Q: What does rev-vdW-DF2 give for MgCN2 (magnesium carbodiimide) (R-3m) (under uniaxial strain of -2% in the [0001] direction)?
A: The volume is 10.8 Å³/atom.

Task: estimate the r²SCAN result for Al3GaNAs3 (P3m1).
Answer: volume 19.4 Å³/atom

Task: estimate the M06-2X result for ordered Rb0.5K0.5ClF6 (R-3).
Answer: calculated band gap 7.49 eV

Q: What does LDA give for Sc2RuPt (Fm-3m) (remark: doubtful: it includes the strain energy of another functional's geometry)?
A: The formation energy is -0.95 eV/atom.

Task: estimate the PET-OMat-S (machine-learned potential) result for Z-phase CrTaN (P4/nmm).
Answer: lowest optical phonon at the zone centre (negative if imaginary) 102.6 cm⁻¹

Task: estimate the r2SCAN+D3(BJ) result for Zr2HfSe6 (P-31c) (+1% (0001) biaxial strain).
Answer: lattice constant a 6.598 Å, lattice constant c 12.30 Å, density 5.978 g/cm³, mean distance to the nearest neighbour 2.677 Å, shortest distance from Zr to its first shell of neighbours 2.697 Å and longest distance from Zr to its first shell of neighbours 2.697 Å

Q: What does PBEsol give for PbMgSn2Te4 (Cmmm)?
A: The volume is 30.3 Å³/atom.

Task: estimate the mBJ result for ordered BaSe0.5Te0.5 (P4/nmm).
Answer: calculated smallest direct gap 2.093 eV

Q: What does HSE06+D3(BJ) give for KrF3 (P2_1/c) (at 1.5 GPa)?
A: The lowest optical phonon at the zone centre (negative if imaginary) is 35.77 cm⁻¹.

Task: estimate the SevenNet-0 (machine-learned potential) result for La3MgS (Pmmm) (remark: doubtful: it relaxed to a cell whose proportions differ from the given one's by over 8%).
Answer: volume 30.7 Å³/atom

Q: What does M06-2X give for CdAg2GeSe3Te (Cm)?
A: The calculated band gap is 3.23 eV.

Q: What does LDA give for NbSiC2 (P3m1)?
A: The density of states within about 0.4 eV of the Fermi level is 0.402 states/eV per atom.